Calculated properties

cadmium–cesium neutral-atom pair in isolation, lowest electronic state found, relative to the separate atoms; scalar-relativistic r2SCAN (remark: not checked against measurements); interaction energy at a separation of 2.4 Å 2.631 eV; interaction energy at a separation of 2.6 Å 1.546 eV; interaction energy at a separation of 2.8 Å 0.934 eV; interaction energy at a separation of 3 Å 0.572 eV; interaction energy at a separation of 3.25 Å 0.209 eV; interaction energy at a separation of 3.5 Å 0.014 eV
hafnium–rhenium neutral-atom pair in isolation, lowest electronic state found, relative to the separate atoms; scalar-relativistic ωB97M-V (remark: not checked against measurements); interaction energy at a separation of 1 Å 260.2 eV